Computed values

Calculations on anatase TiO2 (I41/amd) with Sb on 6.25% of the Ti sites (1.8×10²¹ cm⁻³) (periodic array of neutral dopants, at the undoped r2SCAN lattice, no spin-orbit coupling) with HSE06 on r²SCAN geometries (remark: this method missed its lab check) yield an optical effective mass (undoped host with as many electrons in rigid bands) of 1.01 m_e and a unscreened plasma energy (undoped host with as many electrons in rigid bands) of 1.58 eV.

Calculations on InAlP2 (P-4m2) with Mg on 6.25% of the Al sites (6.8×10²⁰ cm⁻³) (ordered alloy, periodic array of neutral dopants, at the undoped r2SCAN lattice, no spin-orbit coupling) with TASK on r²SCAN geometries (remark: the same calculation in HSE06 missed its lab check) yield an optical effective mass (undoped host with as many holes in jellium) of 0.651 m_e and a unscreened plasma energy (undoped host with as many holes in jellium) of 1.20 eV.

With HSE06 on r²SCAN geometries, we obtain for cubic SrTiO3 (Pm-3m) with W on 12.5% of the Ti sites (2.1×10²¹ cm⁻³) (periodic array of neutral dopants, at the undoped r2SCAN lattice, no spin-orbit coupling) (remark: this method missed its lab check) an optical effective mass (undoped host with as many electrons in rigid bands) of 0.793 m_e and a unscreened plasma energy (undoped host with as many electrons in rigid bands) of 2.70 eV.

Calculations on 2H-MoSe2:I (P63/mmc, [I] = 6.7×10²⁰ cm⁻³, 2.08% of Se sites) (ordered uncharged dopants in a bulk layered crystal, r2SCAN+rVV10-optimized lattice of the undoped material, spin-orbit effects ignored) with r²SCAN on r²SCAN+rVV10 geometries (remark: the same calculation in HSE06 missed its lab check; the sampled k-points may miss some valleys) yield an optical effective mass (undoped host with as many electrons in jellium) of 0.673 m_e and a unscreened plasma energy (undoped host with as many electrons in jellium) of 1.17 eV.

With TASK on r²SCAN geometries, we obtain for GaP (space group F-43m) doped with Cd to 1.5×10²¹ cm⁻³ (6.25% substitution of Ga) (periodic dopants in the neutral charge state, lattice vectors of the r2SCAN-relaxed undoped host, spin-orbit effects omitted) (remark: the same calculation in HSE06 missed its lab check) an optical effective mass (undoped host with as many holes in rigid bands) of 0.461 m_e and a unscreened plasma energy (undoped host with as many holes in rigid bands) of 2.15 eV.

With LAK on r²SCAN geometries, we obtain for BAs (space group F-43m) doped with S to 1.1×10²¹ cm⁻³ (3.12% substitution of As) (periodic dopants in the neutral charge state, lattice vectors of the r2SCAN-relaxed undoped host, spin-orbit effects omitted) (remark: the same calculation in HSE06 missed its lab check) an optical effective mass (undoped host with as many electrons in rigid bands) of 0.376 m_e and a unscreened plasma energy (undoped host with as many electrons in rigid bands) of 2.04 eV.

Calculations on 2H-MoS2:Re (P63/mmc, [Re] = 5.8×10²⁰ cm⁻³, 3.12% of Mo sites) (ordered uncharged dopants in a bulk layered crystal, r2SCAN+rVV10-optimized lattice of the undoped material, spin-orbit effects ignored) with TASK on r²SCAN+rVV10 geometries (remark: the same calculation in HSE06 missed its lab check; the sampled k-points may miss some valleys) yield an optical effective mass (undoped host with as many electrons in jellium) of 0.728 m_e and a unscreened plasma energy (undoped host with as many electrons in jellium) of 1.04 eV.

With LAK on r²SCAN geometries, we obtain for BAs (space group F-43m) doped with Te to 1.1×10²¹ cm⁻³ (3.12% substitution of As) (periodic dopants in the neutral charge state, lattice vectors of the r2SCAN-relaxed undoped host, spin-orbit effects omitted) (remark: the same calculation in HSE06 missed its lab check) an optical effective mass (undoped host with as many electrons in rigid bands) of 0.376 m_e and a unscreened plasma energy (undoped host with as many electrons in rigid bands) of 2.04 eV.